DFT results

Compound  Symmetry  System  Functional  Remark  Result
Ni3Cu3Sn2  Pmmm  neutral Sn-on-Ni antisite (next to 4 Cu, 4 Ni and 4 Sn), 32-atom cell, from the pure elements  PBEsol  -  defect formation energy 1.35 eV
In2GaP2Sb  Cm, #8  (010)-oriented surface, t_film = 6.3 Å  HSE06  -  electron affinity (EA) 4.39 eV
YCuBi2  P4/nmm  -  BLYP  doubtful  average DOS within approximately ±0.2 eV of the Fermi level 0.334 states/eV per atom
Ca2HFBrCl  I212121, #24  -  r²SCAN+D3(BJ)  -  B0 32 GPa
Heusler ScPt2In  -  (110)-oriented surface, t_film = 11.5 Å  vdW-DF3-opt1  doubtful  average DOS within approximately ±0.2 eV of the Fermi level 0.468 states/eV per atom
intermetallic TiCo2Al  -  slab model of the (100) surface, thickness ≈ 9 Å, indices referred to the ordered cell, Ni substituted for the outermost Al  PBEsol  -  mean nearest-neighbour distance 2.367 Å; thickness d from the bottommost to the topmost atom 7.660 Å; nearest-neighbor distance between a substituted site and the rest of the film 2.409 Å
Sc4CSb2  I4/mmm  neutral Sc vacancy (10-fold site), 35-atom cell  SCAN+rVV10  -  average DOS within approximately ±0.4 eV of the Fermi level 0.644 states/eV per atom
silver indium gallium selenide Ag3InGa2Se6  C2/m, #12  -  SG4  -  average DOS within approximately ±0.4 eV of the Fermi level 0.343 states/eV per atom; mixing energy relative to AgInSe2 and AgGaSe2 in the R-3m structure 5.778 meV atom⁻¹